According to r²SCAN, Ta7W (Cmmm) has a volume of 17.7 Å³/atom.
At the HSE level, Sr2H3Br (P-3m1) (with the lattice vectors of Ba2H3Br) shows a calculated band gap of 2.85 eV.
According to AK13, SnSi4C5 (P3m1) has a mean electron effective mass of 0.41 m_e.
At the r²SCAN level, tetragonal perovskite strontium hafnium oxide ((110) biaxial strain, ε_∥ = +1.5%, ε_⊥ = 0) shows an energy relative to the unstrained cell of 8.087 meV/atom and a mean in-plane stress, positive in tension of 6.083 GPa.